Computed values

compound, symmetry, system, functional, remark, result
MgO, -, +2.4% biaxial strain in the (001) plane, DFT (PBE), -, mean electron mass 0.34 m_e
S4SnV, "P-3m1, #164", -, DFT-LDA, doubtful: it includes the strain energy of another functional's geometry, energy of formation -0.66 eV/atom
AgBiK2Sb2, "P-4m2, #115", -, PET-MAD-S 1.6 (machine-learned potential), doubtful: it relaxed to a cell whose proportions differ from the given one's by over 8%; without LO-TO splitting, top optical phonon 126 cm-1
Ge5Mo3Sn2, "I-4m2, #119", -, PET-OMat-S (machine-learned potential), -, volume 24.3 Å³/atom
Al2GaInO6, "R3, #146", +1% biaxial strain in the (0001) plane, DFT (PBE), -, volume 10.1 Å³/atom
BrGe2P, -, two-dimensional crystal, DFT (PBE), -, mean electron mass 0.18 m_e
Nb2S2SeTe, P3m1, -, PBE+D3(BJ), -, density 6.079 g/cm³; mean distance to the nearest neighbour 2.563 Å; lattice constant a 3.396 Å; lattice constant c 12.49 Å; mean distance from the Nb site to its 6 nearest neighbours 2.583 Å
InGa2AlSb4, R3m, +2% biaxial strain in the (11-20) plane, PET-OMAD-S (machine-learned potential), -, volume 31.0 Å³/atom
Ga3N2Sb, "P3m1, #156", -, r2SCAN meta-GGA, doubtful: it includes the strain energy of another functional's geometry, energy of formation -0.28 eV/atom
Bi2FeNiO8, "Imm2, #44", -, PBE+U, -, energy of formation -1.26 eV/atom
KLiNb2Se4, "P-3m1, #164", "+3% uniaxial strain along [11-20], other dimensions held", HSE06@PBE, -, computed band gap 0.97 eV
Br3ClNa4, "Pm-3m, #221", +2% biaxial strain in the (001) plane, SCAN, -, volume 25.4 Å³/atom